reaction IrCp(CO)2* → IrCp(CO)* + CO* on Ir(211) precovered with 7.7 NH per nm², simulation cell of 1.82 nm² in the surface plane | harmonic transition-state theory on rev-vdW-DF2 (remark: this method missed its lab check on clean surfaces' barriers; may be too fast, as any rise to the separated fragments isn't counted) | log10 kf(200 °C) in s⁻¹: 9.6 | log10 kf(300 °C) in s⁻¹: 10.2 | log10 kf(400 °C) in s⁻¹: 10.6 | log10(reaction probability per collision from the gas) at 300 °C, site blocking by the layer ignored: 0.0
H_i near Al2O3/As-terminated GaAs(001), 7.3 Å into the GaAs from interface 2, the lower As-terminated (001) face of GaAs against Al2O3, bonded to 1 As + 1 Ga at charge +1, bonded to 1 Ga at charge -1, Fermi level at the VBM of GaAs, against H2 molecules | HISS (remark: one site in one model; its depth differs with its charge; not checked against measurements) | formation energy of the defect with charge q = -1: 2.71 eV
clean TiN(100), surface N atom (bonded to 5 Ti, and to Al of the adsorbate; level with the adsorbate-free surface's top heavy atom) beside the adsorbed product of the step AlCl3 → AlCl2* + Cl*, coverage = 0.86/nm2 | PBEsol ΔSCF on r²SCAN+rVV10 geometries (remark: its lab check passed, but had no case like this; the product may have lower forms) | BE(N 1s) relative to the Fermi edge with single-line experimental calibration: 397.23 eV | EB(N 1s) − EB(substrate N 1s): -0.21 eV
gas-phase ion-pair formation e⁻ + Si(CH2tBu)Cl3 → Si(CH2tBu)Cl2⁺ + Cl⁻ + e⁻ | CCSD(T)//ωB97X-D3(BJ) (remark: not checked against measurements) | thermochemical reaction threshold ΔE(0 K): 8.11 eV
amorphous In-Ga-Zn oxide (In:Ga:Zn = 2:3:1), Ga atom (bonded to 4 O at 1.84 to 1.90 Å) (the lower in coupling of 2 such), defect-free, quenched sample 6 | LAK on r²SCAN geometries (remark: such values missed their lab check; a learned potential made the glass) | quadrupole interaction constant C_Q of the ⁷¹Ga nucleus: 8.8 MHz
HfZrO4 (Pc), Ti on Hf's site, net spin 2 μB at charge +2 and 1 μB at charge +1 | HISS + one-dimensional multiphonon theory with HSE06 coupling (remark: the same atoms are lower as another defect; the host also self-traps holes; such values missed their lab check badly, and real capture can be far faster) | direct multiphonon hole capture cross-section at 300 K, charge state +1: 9.4e-17 cm²
a-LaAlO3, reaction La-O + H2 → La-H + H-O of one molecule with one La-O bond, search over bonds of this kind, lowest result | rev-vdW-DF2 on r²SCAN+rVV10 geometries (remark: the same calculation in r2SCAN+rVV10 missed its lab check on reaction energies; a learned potential made the glass; the search is unsure in glasses with a metal; the attacked bond doesn't fully break) | energy change on reaction, starting from the free gas and the gas-free glass (negative when favoured): -0.03 eV
dissociation of adsorbed Si3H8 into adsorbed SiH3SiH2SiH2 and H on CH2CHCH2-precovered Co/Si-terminated CoSi(100) (3.4 CH2CHCH2/nm²), simulation cell of 1.17 nm² in the surface plane | harmonic transition-state theory on optB88-vdW//rev-vdW-DF2 (remark: the same calculation in rev-vdW-DF2 missed its lab check on clean surfaces' barriers; the layer rearranges into a higher form than its reference, and a lower one may exist; it may split as it lands) | log10 kf(200 °C) in s⁻¹: 9.1 | log10 kf(300 °C) in s⁻¹: 9.5 | log10 kf(400 °C) in s⁻¹: 9.9
a-InGaZnO4, reaction In-O + H2S → In-SH + H-O of one molecule with one In-O bond, reaction product at a typical 2.19 Å bond, attacked In 6-fold coordinated by O, leaving O bound to 4 In at 108°, 112° and 139° to the bond | r²SCAN+rVV10 (remark: a learned potential made the glass; other bonds change too; the attacked bond doesn't fully break) | d(In–O) between the attacked and leaving atoms: 2.49 Å | separation between the In under attack and the incoming molecule's S: 2.61 Å | distance d(S–H) between the molecule's S and the H being transferred: 1.97 Å | d(O_leaving–H_transferred): 0.99 Å
initially bare (111)-oriented Cu2O after a surface uptake of 0.8 × 10¹⁴ HBr/cm², lateral cell area of 1.24 nm² | r²SCAN+rVV10 (remark: a rebuilt layer, which a real surface needn't reach; its electronic state is in doubt) | average Bader charge on added H atoms coordinated to 1 O: 0.58 e | r(H-O), average bond length for added H atoms bonded to 1 O: 0.965 Å
a free-standing (100) film of 6 cation layers cut from polar orthorhombic (Pca21) HfO2, polar axis c, 1×2 cell, bare, doped with 1 Ca for Hf and 1 O vacancy per 51 Å² cell, dopants in the second cation layer | r²SCAN+rVV10 (remark: not checked against measurements; includes a move of the O vacancy to the surface) | E_sol(Ca) per Ca, rocksalt CaO absorbed, monoclinic HfO2 expelled: 0.649 eV per Ca | doping-induced change in the vacuum level difference (dopant-side surface minus opposite surface): -0.16 eV
HfO2 (Pca21), C on O's site next to F on O's site, charge 0, spin 1/2, on the O site with 3 Hf at a mean 2.10 Å and the O site with 4 Hf at a mean 2.18 Å, about C1 symmetry | r²SCAN on HSE06 geometries (remark: this charge is never the stable one; the electron may be partly the host's own) | total spin population on the C atoms: 0.67 electrons | total spin population on the F atoms: 0.00 electrons | total spin population on the Hf atoms: 0.12 electrons | total spin population on the O atoms: 0.21 electrons
Ni on Si's site near the interface of pseudomorphic Si0.75Ge0.25 on Si(001), 2.1-Å depth into Si0.75Ge0.25 relative to interface 1, bonded to 4 Si atoms | r²SCAN (remark: one site in one model) | thermodynamic charge transition level ε(0/-1) referenced to the Si0.75Ge0.25 valence band maximum: 0.27 eV
CH2OH adsorbed on Rh(211) precovered with 1.7 acac per nm², 1.78 nm² cell, acac: acetylacetonate | rev-vdW-DF2 | d(C_ads–Rh_surf), shortest: 2.04 Å | d(O_ads–Rh_surf), shortest: 2.26 Å | C–H bond distance in the adsorbate: 1.10 Å | C–O bond distance in the adsorbate: 1.44 Å | O–H bond distance in the adsorbate: 0.99 Å
non-crystalline In–Ga–Zn oxide with [In]:[Ga]:[Zn] = 3:1:1, O atom (bonded to 2 In, 1 Ga and 1 Zn; 2.64 Å from the defect) at an O vacancy with one H 3.6 Å away (charge -1; as H on metal; the missing O was bonded to 2 In and 1 Zn; the metals nearest to the vacant site are In at 1.6 Å, In at 2.1 Å, In at 2.2 Å, Zn at 2.6 Å and Zn at 3.1 Å) | r²SCAN (remark: such values missed their lab check; a learned potential made the glass; it may ionize in a larger cell; metals trap two of the electrons, and in HSE06 such forms are almost never as stable as charge +1) | ¹⁷O quadrupole coupling constant (C_Q): -0.71 MHz | EFG asymmetry parameter η: 0.43
Al vacancy near the interface of Al0.5Ga0.5N strained in-plane to the GaN(0001) lattice, 3.5 Å into Al0.5Ga0.5N from interface 2, N-face GaN (000-1) / Al0.5Ga0.5N, 4-fold N coordination | r²SCAN (remark: one site in one model; shallow levels aren't counted) | charge state with minimum formation energy at the GaN VBM: 0.00 e | stable charge state at the CBM of GaN: -3 e
Ti(OiPr)4 adsorbed on Ge(100)-(2×1), with one OH and one H on each dimer, and every OH on the same side of the row, coverage 0.39 per nm², intact | r²SCAN+rVV10 (remark: not checked against measurements; at best metastable, as a reacted form is lower in r2SCAN+rVV10) | ΔE_ads (negative means binding): -1.18 eV
sinoite (disilicon dinitride oxide), interstitial calcium atom, at the lowest point of the migration energy curve | r²SCAN (remark: not checked against measurements) | lowest eigenvalue of the elastic dipole tensor in charge state +2, with the Fermi level at the VBM (positive for lattice expansion): -3.3 eV | intermediate principal component of the defect elastic dipole in charge state +2, Fermi energy at the valence-band maximum, positive for a defect that expands the host: -1.7 eV | largest principal elastic dipole component, q = +2, Fermi level referenced to and set at the VBM (positive sign for lattice dilation): 4.6 eV
the reaction Al(N(CH3)2)Cl2* → Al(N(CH3)2)Cl* + Cl* on Al/Cu-terminated θ-CuAl2(101) | r²SCAN+rVV10//rev-vdW-DF2 (remark: the same calculation in rev-vdW-DF2 missed its lab check) | intrinsic activation energy of the surface step, from the adsorbed reactant: 0.38 eV | ETS relative to the gas-phase reactant: -2.03 eV
non-crystalline In–Ga–Zn oxide with [In]:[Ga]:[Zn] = 4:1:1, In atom (neighbours O at 2.17, 2.21, 2.24, 2.25 and 2.26 Å; H at 1.85 Å; nearest metal Ga at 3.20 Å; 1.85 Å from the defect) at an O vacancy with one H 3.7 Å away (charge -1; as H on metal; the missing O was bonded to 4 In; the metals nearest to the vacant site are Ga at 1.7 Å, In at 1.7 Å, In at 1.8 Å, In at 3.2 Å and Zn at 3.6 Å) | LAK on r²SCAN geometries (remark: such values missed their lab check, which had only other elements; a learned potential made the glass; it may ionize in a larger cell; metals trap two of the electrons, and in HSE06 such forms are almost never as stable as charge +1) | ¹¹⁵In quadrupolar coupling constant C_Q: 166 MHz | EFG asymmetry parameter η: 0.75
Mg3CdTe4 (P-43m), beryllium on the cadmium site, ordered alloy | DD-RSH-CAM | minimum Be–Te interatomic distance in charge state +2: 2.40 Å | distance of the Be atom from the lattice site, charge +2: 0.36 Å
CH3 adsorbed on Si-terminated CoSi2(111) precovered with 5.4 Co per nm², 1.12 nm² cell | rev-vdW-DF2 (remark: this method missed its lab check on clean surfaces; the program warned about an electronic state) | binding energy to the surface (negative if bound): -2.15 eV | change in adsorbate binding energy from the clean surface (positive = weakened, negative = strengthened): 0.20 eV
non-crystalline In–Ga–Zn oxide with [In]:[Ga]:[Zn] = 2:1:3, O atom (bonded to 2 In and 1 Ga at 1.89 to 2.19 Å), non-defective cell, melt-quench realization 6 | r²SCAN with semicore states (remark: such values missed their lab check; a learned potential made the glass) | ¹⁷O quadrupole coupling constant (C_Q): 5.48 MHz
alpha-aluminum oxide (R-3c), lanthanum-carbon pair (La_{Al}–C_{Al}), charge 0, spin 1/2, about C1 symmetry, nucleus: Al with 6 O at 1.83 to 1.98 Å, 2.67 Å from the atom with the most spin | r²SCAN on HSE06 geometries | e²qQ/h of ²⁷Al: 1.23 MHz | spin-up minus spin-down electron count in the atom's Voronoi cell: 0.009 electrons